Formula, System, Method, Remark, Areal density of Hf(film)–Rh(electrode) contacts [per nm²], Shortest Hf(film)–Rh(electrode) distance [Å], Average Hf(film)–Rh(electrode) bond length [Å]
a shorted capacitor of polar (Pca21) Hf0.5Zr0.5O2 (001) between Rh(001) electrodes, "8 cation planes thick, ordered alloy, fcc Rh strained to fit the film, abrupt single-domain model, polarization counted from cubic fluorite, at the interface that the polarization points away from", r²SCAN+rVV10, not checked against measurements; the electrode is strained by up to 6.2%; an electrode reconstructed, 11.4, 3.00, 3.35